{"compound": "trivalent silicon defect bonded to three oxygen atoms near the SiO2/Si(001) interface in model 3", "system": "3.6 Å into the amorphous SiO2 from interface 2, total charge 0, reaction: Si-H + NH3 → Si-NH2 + H2", "method": "HISS + transition-state theory with a kT/h prefactor", "remark": "one path at one site in one model; an end point may not be fully relaxed; the reactants have a lower arrangement; not checked against measurements", "log10 kf (kf in s⁻¹, ZPE-corrected) at 125 °C": -4.7, "log10 kf (kf in s⁻¹, ZPE-corrected) at 400 °C": 2.7}
{"compound": "reaction Ru(EtCp)(dmpd)* → Ru(EtCp)* + dmpd* on Ru(10-15) precovered with 5.9 CO per nm²", "system": "1.69 nm² cell, dmpd: 2,4-dimethylpentadienyl", "method": "rev-vdW-DF2", "remark": "this method missed its lab check on clean surfaces' barriers; the barrier may be too high, as the path starts above the reactants' lowest state; only an estimate, as no saddle converged", "Ea from the adsorbed reactant [eV]": 0.57}
{"compound": "H-covered Si0.5Ge0.5(100) surface (2×1, 1 H on each dimer atom)", "system": "etch step (*Si)Ge(OH)3 + H2O(g) → *SiH + Ge(OH)4(g) (H2O breaking the last Ge-Si back bond; once the site has reacted with 2 H2O), Ge center with bond distances of 1.78, 1.79 and 1.80 Å to O and 2.39 Å to Si before reaction, 2.39 Å bond cleaved, 1.22 nm² simulation cell", "method": "HSE06-D3(BJ)//r²SCAN+rVV10", "remark": "its k-points omit Γ, so the gap may be too wide; may include the relief of strain in an etched pit; one random arrangement of the alloy", "calculated band gap Eg of the thin slab after reaction (surface states included, any gas-phase product removed) [eV]": 2.24, "lowest unoccupied eigenvalue of the reacted slab, referenced to the vacuum level, with no gas-phase products present [eV]": -3.05}
{"compound": "HZO", "space_group": "No. 7", "system": "Al_{Hf}, spin magnetic moments of 1 and 0 μB in charge states 0 and -1, respectively", "method": "HISS", "remark": "the same atoms are lower as another defect", "mass-weighted atomic displacement between the relaxed 0 and -1 charge states [amu^½ Å]": 3.31, "maximum atomic displacement between charge states 0 and -1 [angstrom]": 0.23}
{"compound": "α-quartz SiO2(0001) with 9.7 geminal silanols per nm², after adding 2.8 HF per nm²", "system": "one impact of a neutral 25 eV Ar atom, incident along the normal, on a line that passes 1.49 Å from H 2.4 Å above the top and 1.65 Å from O 1.6 Å above the top, slab at 0 K", "method": "r2SCAN meta-GGA", "remark": "not checked against measurements; a longer run might end differently; one trajectory, not a mean", "energy of the relaxed post-impact slab and all outgoing species at rest, relative to the initial slab plus the isolated projectile [eV]": 1.29}
{"compound": "initially bare Cu2O(111), after adsorbing 7.3 HCl per nm²", "system": "1.24 nm² cell", "method": "r²SCAN+rVV10", "remark": "a rebuilt layer, which a real surface needn't reach", "number of severed backbonds in the slab cell": 21}
{"compound": "corundum (alumina)", "system": "Cl_{O}–Hf_{Al}, charge +1, spin 1/2, about C1 symmetry, nucleus: Cl with 3 Al at 2.13 to 2.27 Å and 1 Hf at 2.37 Å, part of the defect, 2.37 Å from the atom with the most spin", "method": "DD-PBE0 on HSE06 geometries", "³⁵Cl NQCC [MHz]": 14.4, "N↑ − N↓ in the atom's Voronoi cell [electrons]": 0.059}
{"compound": "MoOBr* → MoBr* + O* step on Mo3Si(110) with Si termination and 8.9 O per nm² preadsorbed", "system": "surface cell area 1.35 nm²", "method": "rev-vdW-DF2", "remark": "this method missed its lab check on clean surfaces' barriers; the surface itself rearranges; the layer has a lower arrangement that the search missed; the layer rearranges into a higher form than its reference, and a lower one may exist", "Ea from the adsorbed reactant [eV]": 0.74}
{"compound": "SrF2", "space_group": "Fm-3m", "system": "fluorite-type structure, in shear on (001) along [110], other stresses relaxed", "method": "r2SCAN meta-GGA", "elastic strain energy per atom at a shear strain of 21% [meV per atom]": 68.0}
{"compound": "wurtzite aluminum nitride", "system": "Ge_{Al}–Zr_{Al}, charge -1, spin 1/2, about Cs symmetry, nucleus: Zr with 4 N at 2.01 to 2.28 Å and 1 Ge at 2.60 Å, part of the defect and with the most spin", "method": "r²SCAN on HSE06 geometries", "remark": "hardly checked against measurements for such a metal; the orbital term is left out, and may be large; the isotropic part lacks core polarization; in a test radical the isotropic part was over 25% off the all-electron value", "Zr-91 spin-dipolar hyperfine constant A_dip (A∥ = A_iso + 2A_dip) [MHz]": 12.2}
{"compound": "tetragonal strontium titanate", "system": "Ni_{Ti}, charge -2, spin 1, about C4h symmetry, nucleus: O with 1 Ti at 1.82 Å, 1 Ni at 2.04 Å and 4 Sr at 2.70 to 2.76 Å, 2.04 Å from the atom with the most spin, mean of 6 alike", "method": "HSE06 hybrid DFT", "remark": "some of the distortion may be the host's own", "local p-channel spin population (PAW-sphere projection) [electrons]": 0.030}
{"compound": "amorphous In-Ga-Zn-O (In:Ga:Zn = 3:2:1)", "system": "Ga atom (bonded to 4 O; 3.34 Å from the defect) at an O vacancy with one H 6.8 Å away (charge +1; as H on metal; the missing O was bonded to 2 In, 1 Ga and 1 Zn; the metals nearest to the vacant site are Zn at 1.9 Å, In at 1.9 Å, Ga at 2.3 Å, In at 2.5 Å and In at 3.4 Å)", "method": "HSE06 on r²SCAN geometries", "remark": "such values missed their lab check; a learned potential made the glass; includes a lasting rearrangement of the glass", "⁷¹Ga QCC (C_Q) [MHz]": 19.6}
{"compound": "Sb at the Σ5 (210)[001] symmetric tilt grain boundary in bcc Mo", "system": "substituting for Mo on the boundary plane, one solute atom per 0.89 nm²", "method": "r2SCAN meta-GGA", "remark": "this method missed its lab check", "segregation energy relative to a substitutional site in bulk Mo (negative = favorable segregation) [eV]": -0.68}
{"compound": "β-gallium oxide", "system": "Li_{Ga}–H_{i}, charge +1, spin 1, on the Ga site with 4 O at a mean 1.84 Å, about Cs symmetry, nucleus: Li with 4 O at 1.84 to 1.96 Å and 1 H at 2.11 Å, part of the defect, 1.88 Å from the atom with the most spin", "method": "PBEsol on HSE06 geometries", "⁷Li Fermi contact coupling A_iso [MHz]": -2.49, "anisotropic ⁷Li hyperfine constant b (A∥ = a + 2b) [MHz]": 1.16, "quadrupole coupling constant χ(⁷Li) [MHz]": 0.14, "N↑ − N↓ in the atom's Voronoi cell [electrons]": -0.005}
{"compound": "Co migration along the N-terminated Cu(111)/TiN(111) coincidence interface", "system": "4:3 supercell match, relative rotation 30°, with the strain (-2.4% and -2.4%) applied to TiN", "method": "DFT (PBEsol)", "remark": "the same calculation in r2SCAN missed its lab check; an idealized interface", "segregation energy referenced to the solute's lowest-energy site in bulk Cu (negative values favor segregation) [eV]": -0.33}
{"compound": "amorphous InGaO_x (In/Ga = 1/5)", "system": "Ga atom (bonded to 5 O; 3.71 Å from the defect) at an O vacancy (charge +2; the missing O was bonded to 1 In and 2 Ga; nearest metals Ga at 2.2 Å, Ga at 2.4 Å, Ga at 2.8 Å, Ga at 2.8 Å and In at 2.9 Å)", "method": "LAK on r²SCAN geometries", "remark": "such values missed their lab check; a learned potential made the glass", "⁷¹Ga QCC (C_Q) [MHz]": 18.1}